Simulation summary

PBE run on ReFe3 [P63/mmc], (0001) facet, 6.1 Å film (remark: doubtful) finished: surface energy = 2.82 J/m2
r2SCAN run on MnFePd3Ni3 [Pmmm] finished: lattice constant a = 3.685 Å, lattice constant b = 3.737 Å, lattice constant c = 7.490 Å
LDA run on InAl2As3 [I-4m2], (100) facet, 4.1 Å film finished: surface energy = 0.68 J/m2
HSEsol run on ZnSnBr6, 2D sheet finished: ionization energy = 8.10 eV
r2SCAN run on ordered Sn0.375Si0.625 [P1], neutral silicon vacancy (V_Si) (site 1 of 5), 32-atom cell, Si-rich (remark: doubtful: it includes the strain energy of another functional's geometry) finished: defect formation energy = 0.31 eV
PBEsol run on PdPt3Hg2Te6 [P-3m1] (remark: doubtful) finished: energy of formation = -0.30 eV/atom
PBEsol run on BaTl2 [P63/mmc] finished: energy of formation = -0.46 eV/atom
r2SCAN+D3(BJ) run on ordered Cd0.5Zn0.5Cl2 [C2/m], 2D sheet, 2 layers finished: ionization energy = 8.21 eV